Computed values

## Zn2BeO3 (Imm2, No. 44), O vacancy, on the 2b lattice site at 0, 0.5, 0.3
r²SCAN with HSE06 band edges results
remark: further charges may be stable
photoluminescence linewidth at 300 K for recombination of a valence-band hole with the defect in charge state +1: 0.67 eV

## AgGaSeS (I2_12_12_1, No. 24), S vacancy
r²SCAN with HSE06 band edges results
photoluminescence linewidth at 300 K for recombination of a valence-band hole with the defect in charge state -1: 0.25 eV

## Mg2CdZnSe4 (I-42m, No. 121), Cd vacancy
r²SCAN+rVV10 with HSE06 band edges results
full width at half maximum of the emission band at 300 K for electron capture at charge -1: 0.39 eV

## brannerite-type zinc metavanadate, Si substitutional on vanadium
r²SCAN with HSE06 band edges results
remark: further charges may be stable
full width at half maximum of the emission band at 300 K for electron capture at charge 0: 0.64 eV

## zinc-blende ZnSe, Mo substitutional on Zn
r²SCAN with HSE06 band edges results
full width at half maximum of the emission band at 300 K for electron capture at charge +2: 0.32 eV

## zinc-blende beryllium sulfide (F-43m, No. 216), vanadium substitutional on Be
r²SCAN with HSE06 band edges results
photoluminescence linewidth at 300 K for recombination of a valence-band hole with the defect in charge state 0: 0.40 eV

## ZnSnF6 (R-3), Al on Sn's site
r²SCAN with HSE06 band edges results
remark: further charges may be stable
full width at half maximum of the emission band at 300 K for electron capture at charge 0: 0.99 eV

## tetragonal scheelite bismuth vanadate, Ce substitutional on Bi
r²SCAN with HSE06 band edges results
photoluminescence linewidth at 300 K for recombination of a valence-band hole with the defect in charge state 0: 0.52 eV

## La2Pd2O5 (P4_2/m, No. 84), interstitial Pd
r²SCAN with HSE06 band edges results
remark: further charges may be stable
full width at half maximum of the emission band at 300 K for electron capture at charge +2: 0.28 eV

## RbGaCr2O8 (C2/m, No. 12), Ba substitutional on Rb
r²SCAN with HSE06 band edges results
remark: further charges may be stable
photoluminescence linewidth at 300 K for recombination of a valence-band hole with the defect in charge state 0: 0.65 eV

## Au3NbTe4 (P-43m, No. 215), Dy substitutional on Au
r²SCAN+rVV10 with HSE06 band edges results
photoluminescence linewidth at 300 K for recombination of a valence-band hole with the defect in charge state 0: 0.20 eV

## CaCN2 (calcium cyanamide) (R-3m, No. 166), Ca vacancy
r²SCAN with HSE06 band edges results
full width at half maximum of the emission band at 300 K for electron capture at charge -1: 0.58 eV

## Na3BP2 (P21/c), Si on P's site, site 4e at 0.0 0.72 0.36
r²SCAN with HSE06 band edges results
full width at half maximum of the emission band at 300 K for electron capture at charge 0: 0.38 eV

## Be2Si2As3P (C2, No. 5), P vacancy
r²SCAN with HSE06 band edges results
photoluminescence linewidth at 300 K for recombination of a valence-band hole with the defect in charge state 0: 0.22 eV

## LaV2O6(IO3) (Pbcm, No. 57), Ni substitutional on vanadium, 4c (0.47, 0.25, 0)
r²SCAN with HSE06 band edges results
full width at half maximum of the emission band at 300 K for electron capture at charge -1: 0.53 eV

## Rb2Na3ReO6 (C2/m, No. 12), Pr substitutional on Na, Wyckoff position 4h (0, 0.17, 0.5)
r²SCAN with HSE06 band edges results
remark: further charges may be stable
photoluminescence linewidth at 300 K for recombination of a valence-band hole with the defect in charge state +1: 0.65 eV